Simulation summary

scalar-relativistic PBE0 gives a two-atom system of uncharged Ge and Tc in free space (most stable electronic state found within the spin-unrestricted approach) (remark: unlike r2SCAN's) a net unpaired electron count at an internuclear distance of 1.5 Å of 3. scalar-relativistic LDA gives a two-atom system of uncharged K and Cr in free space (most stable electronic state found within the spin-unrestricted approach) (remark: unlike r2SCAN's) a net unpaired electron count at an internuclear distance of 1.5 Å of 3. scalar-relativistic r²SCAN gives a two-atom system of uncharged P and Fe in free space (most stable electronic state found within the spin-unrestricted approach) a net unpaired electron count at an internuclear distance of 1.8 Å of 5 and a net unpaired electron count at an internuclear distance of 2 Å of 5. scalar-relativistic ωB97M-V predicts that a two-atom system of uncharged Be and Au in free space (most stable electronic state found within the spin-unrestricted approach) (remark: unlike r2SCAN's) has a net unpaired electron count at an internuclear distance of 0.25 Å of 1. scalar-relativistic r²SCAN gives a two-atom system of uncharged F and Nb in free space (most stable electronic state found within the spin-unrestricted approach) (remark: spin-contaminated, so the true ground state's may differ) a net unpaired electron count at an internuclear distance of 1.1 Å of 0.00 and a net unpaired electron count at an internuclear distance of 1.2 Å of 0.00. scalar-relativistic r²SCAN predicts that a two-atom system of uncharged He and Cd in free space (most stable electronic state found within the spin-unrestricted approach) has a net unpaired electron count at an internuclear distance of 1.3 Å of 0.00, a net unpaired electron count at an internuclear distance of 1.4 Å of 0.00, a net unpaired electron count at an internuclear distance of 1.5 Å of 0.00, a net unpaired electron count at an internuclear distance of 1.6 Å of 0.00, a net unpaired electron count at an internuclear distance of 1.8 Å of 0.00 and a net unpaired electron count at an internuclear distance of 2 Å of 0.00. scalar-relativistic r²SCAN gives a two-atom system of uncharged Zr and Nb in free space (most stable electronic state found within the spin-unrestricted approach) a net unpaired electron count at an internuclear distance of 0.3 Å of 1, a net unpaired electron count at an internuclear distance of 0.4 Å of 1, a net unpaired electron count at an internuclear distance of 0.45 Å of 1, a net unpaired electron count at an internuclear distance of 0.5 Å of 1, a net unpaired electron count at an internuclear distance of 0.6 Å of 1 and a net unpaired electron count at an internuclear distance of 0.7 Å of 1. scalar-relativistic r²SCAN gives a two-atom system of uncharged Se and Hf in free space (most stable electronic state found within the spin-unrestricted approach) a net unpaired electron count at an internuclear distance of 0.8 Å of 0.00, a net unpaired electron count at an internuclear distance of 0.9 Å of 2, a net unpaired electron count at an internuclear distance of 1 Å of 2, a net unpaired electron count at an internuclear distance of 1.1 Å of 2, a net unpaired electron count at an internuclear distance of 1.3 Å of 4 and a net unpaired electron count at an internuclear distance of 1.4 Å of 2. scalar-relativistic MP2 gives a free pair of neutral ruthenium atoms (most stable electronic state found within the spin-unrestricted approach) (remark: unlike r2SCAN's) a net unpaired electron count at an internuclear distance of 0.7 Å of 4 and a net unpaired electron count at an internuclear distance of 2 Å of 0.00. scalar-relativistic Hartree-Fock gives a two-atom system of uncharged Mg and Ti in free space (most stable electronic state found within the spin-unrestricted approach) (remark: unlike r2SCAN's) a net unpaired electron count at an internuclear distance of 0.15 Å of 4, a net unpaired electron count at an internuclear distance of 0.8 Å of 2, a net unpaired electron count at an internuclear distance of 2 Å of 2, a net unpaired electron count at an internuclear distance of 2.2 Å of 2 and a net unpaired electron count at an internuclear distance of 2.4 Å of 2. scalar-relativistic r²SCAN gives a two-atom system of uncharged Co and Ba in free space (most stable electronic state found within the spin-unrestricted approach) a net unpaired electron count at an internuclear distance of 1.4 Å of 1, a net unpaired electron count at an internuclear distance of 1.5 Å of 1, a net unpaired electron count at an internuclear distance of 1.6 Å of 1, a net unpaired electron count at an internuclear distance of 1.8 Å of 1 and a net unpaired electron count at an internuclear distance of 2 Å of 1. scalar-relativistic r²SCAN predicts that a two-atom system of uncharged Kr and Pt in free space (most stable electronic state found within the spin-unrestricted approach) has a net unpaired electron count at an internuclear distance of 2.4 Å of 0.00 and a net unpaired electron count at an internuclear distance of 2.6 Å of 2. scalar-relativistic r²SCAN predicts that a two-atom system of uncharged Pd and I in free space (most stable electronic state found within the spin-unrestricted approach) has a net unpaired electron count at an internuclear distance of 0.35 Å of 1, a net unpaired electron count at an internuclear distance of 0.4 Å of 3, a net unpaired electron count at an internuclear distance of 0.45 Å of 1, a net unpaired electron count at an internuclear distance of 0.5 Å of 1, a net unpaired electron count at an internuclear distance of 0.6 Å of 1 and a net unpaired electron count at an internuclear distance of 0.7 Å of 1. scalar-relativistic Hartree-Fock predicts that a two-atom system of uncharged As and Hf in free space (most stable electronic state found within the spin-unrestricted approach) (remark: unlike r2SCAN's) has a net unpaired electron count at an internuclear distance of 1.3 Å of 3, a net unpaired electron count at an internuclear distance of 1.4 Å of 3 and a net unpaired electron count at an internuclear distance of 1.5 Å of 3. scalar-relativistic LDA gives an isolated pair of neutral He and Re atoms (lowest electronic state found, spin-unrestricted) (remark: unlike r2SCAN's) a net unpaired electron count at an internuclear distance of 1 Å of 1, a net unpaired electron count at an internuclear distance of 1.1 Å of 1 and a net unpaired electron count at an internuclear distance of 1.5 Å of 3. scalar-relativistic CCSD(T) predicts that a two-atom system of uncharged Ne and V in free space (most stable electronic state found within the spin-unrestricted approach) (remark: unlike r2SCAN's) has a net unpaired electron count at an internuclear distance of 1.3 Å of 3, a net unpaired electron count at an internuclear distance of 1.4 Å of 3, a net unpaired electron count at an internuclear distance of 1.5 Å of 3, a net unpaired electron count at an internuclear distance of 1.6 Å of 3, a net unpaired electron count at an internuclear distance of 1.8 Å of 3 and a net unpaired electron count at an internuclear distance of 2 Å of 3. scalar-relativistic CCSD(T) gives a two-atom system of uncharged K and Nb in free space (most stable electronic state found within the spin-unrestricted approach) (remark: unlike r2SCAN's) a net unpaired electron count at an internuclear distance of 0.35 Å of 2, a net unpaired electron count at an internuclear distance of 0.6 Å of 0.00 and a net unpaired electron count at an internuclear distance of 0.8 Å of 0.00. scalar-relativistic MP2 gives a two-atom system of uncharged Fe and Br in free space (most stable electronic state found within the spin-unrestricted approach) (remark: unlike r2SCAN's) a net unpaired electron count at an internuclear distance of 0.4 Å of 1, a net unpaired electron count at an internuclear distance of 1 Å of 1 and a net unpaired electron count at an internuclear distance of 1.2 Å of 1. scalar-relativistic r²SCAN gives a two-atom system of uncharged Br and Nb in free space (most stable electronic state found within the spin-unrestricted approach) a net unpaired electron count at an internuclear distance of 0.8 Å of 0.00, a net unpaired electron count at an internuclear distance of 0.9 Å of 0.00, a net unpaired electron count at an internuclear distance of 1 Å of 0.00, a net unpaired electron count at an internuclear distance of 1.1 Å of 0.00, a net unpaired electron count at an internuclear distance of 1.2 Å of 2 and a net unpaired electron count at an internuclear distance of 1.8 Å of 4. scalar-relativistic CCSD(T) gives a two-atom system of uncharged Re and Bi in free space (most stable electronic state found within the spin-unrestricted approach) (remark: unlike r2SCAN's) a net unpaired electron count at an internuclear distance of 1.5 Å of 0.00 and a net unpaired electron count at an internuclear distance of 1.8 Å of 2. scalar-relativistic r²SCAN predicts that a two-atom system of uncharged P and Au in free space (most stable electronic state found within the spin-unrestricted approach) has a net unpaired electron count at an internuclear distance of 2 Å of 2. scalar-relativistic r²SCAN gives a two-atom system of uncharged Tc and Ir in free space (most stable electronic state found within the spin-unrestricted approach) a net unpaired electron count at an internuclear distance of 1.5 Å of 2, a net unpaired electron count at an internuclear distance of 1.6 Å of 2, a net unpaired electron count at an internuclear distance of 1.8 Å of 2 and a net unpaired electron count at an internuclear distance of 2 Å of 4. scalar-relativistic r²SCAN predicts that an isolated pair of neutral Ge and Ta atoms (lowest electronic state found, spin-unrestricted) has a net unpaired electron count at an internuclear distance of 1.4 Å of 3, a net unpaired electron count at an internuclear distance of 1.5 Å of 3, a net unpaired electron count at an internuclear distance of 1.6 Å of 3, a net unpaired electron count at an internuclear distance of 1.8 Å of 3, a net unpaired electron count at an internuclear distance of 2 Å of 3 and a net unpaired electron count at an internuclear distance of 2.2 Å of 3. scalar-relativistic MP2 gives a two-atom system of uncharged Kr and Cd in free space (most stable electronic state found within the spin-unrestricted approach) (remark: unlike r2SCAN's) a net unpaired electron count at an internuclear distance of 0.6 Å of 0.00 and a net unpaired electron count at an internuclear distance of 0.7 Å of 0.00.